Compound & Symmetry & Functional & Result \\
\hline
La$_{4}$Ni$_{15}$Br & R-3m, No. 166 & r2SCAN & density 7.92 g cm⁻³; decomposition energy ΔE$_{d}$ (compound minus competing phases) 137 meV/atom; energy of cohesion 4.59 eV/atom; DOS at the Fermi level 0.51 per eV per atom \\
Sr$_{2}$Ga$_{2}$Se$_{5}$ & Pbca, No. 61 & r2SCAN+rVV10 & density 4.97 g cm⁻³; decomposition energy ΔE$_{d}$ (compound minus competing phases) 11 meV/atom; energy of cohesion 4.09 eV/atom \\